According to MS0, a neutral Ti vacancy in FeTi2O5 (P-1) (32-atom cell) has a net spin magnetic moment per cell of 0.000 μB and a maximum site-projected spin moment of 4.118 μB. According to DFT-PBEsol, PdRhAs (#129) has a DOS near E<sub>F</sub> (about ±0.2 eV) of 0.147 states/eV per atom. At the DFT (LDA) level, CdSn<sub>2</sub>TeS<sub>2</sub> (#63) shows a theoretical bandgap of 0.00 eV. According to rev-vdW-DF2, Cd substituting for Na in CsNaSe (P4/nmm) (1 in 8) (remark: doubtful: it includes the strain energy of another functional's geometry) has a substitution energy of 1.74 eV. According to DFT (r2SCAN), Hf<sub>V</sub> in A15 PtV<sub>3</sub> (#223) (dopant: Hf, 8.33%) has a lattice parameter a of 4.840 Å, a mean distance between the dopant and its 14 nearest neighbours of 2.856 Å and a ΔV<sub>atom</sub>/V<sub>atom</sub> of 3.612 %. According to DFT (LDA), the (11-20) surface of Cd2Zn3S2Se3 (R3m) (4.0 Å film) has a conduction band minimum below the vacuum level of 3.77 eV. At the PET-OMat-S+D3(BJ) (machine-learned potential) level, a sheet of W3MoS7Se (Pm) (1 layer) shows an energy of cleavage of 0.52 J m-2. According to optPBE-vdW, the (101) surface of Y5Zn (P4/mmm) (10.2 Å film) (remark: doubtful: it includes the strain energy of another functional's geometry) has a surface formation energy of 1.19 J m-2.